First-principles data

Q: What does r2SCAN give for C incorporated on the Si sublattice next to C incorporated on the Si sublattice in β-Si₃N₄ (charge state -2)?
A: The Bader charge of N (one atom 1.2 Å from the defect's centre) is -1.46 e, the Bader charge of N (mean over 4 atoms 1.9 Å from the defect's centre) is -1.88 e, the Bader charge of Si (one atom 2.5 Å from the defect's centre) is 3.06 e, the Bader charge of N (one atom 2.8 Å from the defect's centre) is -2.32 e, the Bader charge of Si (mean over 2 atoms 2.9 Å from the defect's centre) is 3.08 e and the Bader charge of Si (one atom 3.0 Å from the defect's centre) is 3.06 e.

Task: estimate the r2SCAN on r2SCAN+rVV10 geometries result for an N atom (in C4H12N2Si; bonded to 2 C and Si; N-C 1.45 Å, N-Si 1.69 Å) of the adsorbed product of the step O-SiH(NMe2)2* + H → O-SiH(NMe2)(NMeCH2)* + H2 (earlier: SiH(NMe2)3 binds at O-H and loses NMe2 as HNMe2) on low-cristobalite SiO₂ (101) facet terminated by single silanols at 4.9/nm² (surface coverage 0.61 nm⁻²) (remark: the product may have lower forms).
Answer: Bader charge of N (ground state) -1.58 e, Bader charge of N (with the core hole, counting its charge) -1.34 e and adsorbate's gain of Bader electrons with the core hole (which overstates the charge transfer) 0.09